Calculated properties

TaMo2 (I4/mmm), Mn substituting for Mo, 1 in 18 by PBEsol -> average DOS within approximately ±0.4 eV of the Fermi level 0.490 states/eV per atom
(100)-oriented tetragonal BaAu2SnSb surface (I-4m2), 9.4 Å thick by r2SCAN -> surface energy 0.60 J m-2
rhombohedral Pt2AgSn4 (R-3m) by r2SCAN -> a-axis length 4.410 Å, cell length c 27.74 Å
Mn2IrAl (F-43m) by r²SCAN+rVV10 -> mean atomic volume 14.1 A^3/atom
triclinic Tl3TiOF5 (P1) by HSE06 -> a-axis length 6.089 Å, b 6.300 Å, cell length c 6.662 Å
orthorhombic Au13Ag3 (Amm2), Cu_Ag defect (next to 2 Ag and 10 Au), 1 in every 6 substituted by r2SCAN (remark: doubtful) -> average DOS within approximately ±0.4 eV of the Fermi level 0.255 states/eV per atom
(10-11)-oriented rhombohedral Ni2AuSn4 surface (R-3m), 3.6 Å thick by SG4 (remark: doubtful) -> average DOS within approximately ±0.2 eV of the Fermi level 0.802 states/eV per atom
(100)-oriented tetragonal BaCdAsF surface (P4/nmm), 8.8 Å thick by LDA (remark: doubtful: it includes the strain energy of another functional's geometry) -> surface energy 0.75 J m-2
monoclinic SrAg3Ga2 (C2/m) by r2SCAN -> average DOS within approximately ±0.4 eV of the Fermi level 0.423 states/eV per atom
rhombohedral In2Al5As7 (R3m), Pb_In defect (site 1 of 2), 1 in every 6 substituted by mBEEF (remark: doubtful: it includes the strain energy of another functional's geometry) -> substitution energy E_sub 1.58 eV
(001)-oriented orthorhombic ordered W0.2Mo0.8Ge2 surface (Fmmm), 11.7 Å thick by r2SCAN -> surface energy 1.82 J m-2
tetragonal MnGaGe (P4/nmm), Ni_Ga defect, 1 in every 8 substituted by HSE06 (remark: doubtful) -> total magnetic moment per cell 26.16 μ_B
cubic Y3ScAl4 (Im-3m) by HSE03 -> average DOS within approximately ±0.4 eV of the Fermi level 0.357 states/eV per atom
tetragonal Ba2Cu4SnSb3 (P-4m2), V_Cu^0 defect (site 1 of 3), 30-atom simulation cell by r2SCAN -> average DOS within approximately ±0.4 eV of the Fermi level 0.367 states/eV per atom
(001)-oriented tetragonal AgIn4 surface (I4/m), 9.8 Å thick by HSE06 -> theoretical band gap 0.00 eV
rhombohedral ordered Mg0.4Zn0.6S0.6Te0.4 (R3m) by WC -> hole effective mass mh* harmonically averaged over directions 0.303 m_e
monoclinic Hf8C4N3 (C2/m), V_Hf^0 defect (next to 2 C and 3 N), 30-atom simulation cell by HISS -> average DOS within approximately ±0.4 eV of the Fermi level 0.172 states/eV per atom
monoclinic ordered Hf0.5Zr0.5Mo2O8 (C2/m) by r²SCAN+D3(BJ) -> mean atomic volume 14.4 A^3/atom
In2HfSe3 (P21/m) by rVV10 -> Voigt–Reuss–Hill shear modulus 14.33 GPa, Hill Young's modulus EH 37.06 GPa, νH 0.293
trigonal Ac2S2Te (P-3m1) by HSE06 (remark: doubtful) -> electron effective mass m* 0.54 m_e
monoclinic Sb3AsS6 (P2_1/m), Br_S defect (site 3 of 6), 1 in every 24 substituted by rVV10 -> theoretical widest DOS gap near the Fermi level EF 0.361 eV, theoretical highest occupied to lowest unoccupied eigenvalue gap 0.000 eV
(110)-oriented tetragonal MgMo4Ir5 surface (P4/mmm), 5.9 Å thick by HSE06 -> work function 4.66 eV
triclinic ordered W2SnTe0.5S3.5Se2 (P1), two solute atoms far from each other by B1WC (remark: doubtful: the cells may differ in a second way, such as a distortion that only some of them made, so their differences needn't come from the stated change) -> theoretical widest DOS gap near the Fermi level EF 0.968 eV, theoretical highest occupied to lowest unoccupied eigenvalue gap 0.968 eV
(110)-oriented tetragonal V2Al3 surface (P4/m), 8.5 Å thick by HSE06 -> average DOS within approximately ±0.2 eV of the Fermi level 0.410 states/eV per atom
tetragonal Fe2NiB2 (P4/mbm), Co_Fe defect, 1 in every 16 substituted by PET-OMat-S (machine-learned potential) -> substitution energy E_sub 0.14 eV
monoclinic ordered Hf0.375Zr0.375Ti0.25N (Cm), V_Zr^0 defect (site 2 of 3), 48-atom simulation cell by HSEsol -> average DOS within approximately ±0.4 eV of the Fermi level 0.251 states/eV per atom
cubic Ba2TiSnO6 (Fm-3m) by PBEsol -> heat of formation -2.77 eV/atom
ordered MoSSe0.5Te0.5, Sb_S defect (site 1 of 2) in a sheet, 1 in every 12 substituted by r2SCAN (remark: doubtful) -> work function 5.14 eV
(100)-oriented tetragonal BaAgGaGe2 surface (I-4m2), 9.2 Å thick by r2SCAN -> average DOS within approximately ±0.2 eV of the Fermi level 0.363 states/eV per atom
B2 PdCu (Pm-3m), Re substituting for Pd, 1 in 16 by HSE06 (remark: doubtful: a missing or small moment may come from starting with too little spin, or none) -> substitution energy E_sub 3.23 eV
monoclinic Pb6S2TeSe3 (C2) by r2SCAN (remark: doubtful) -> electron effective mass m* 0.16 m_e
rhombohedral SrRhF6 (R-3m) by r2SCAN -> mean atomic volume 13.1 A^3/atom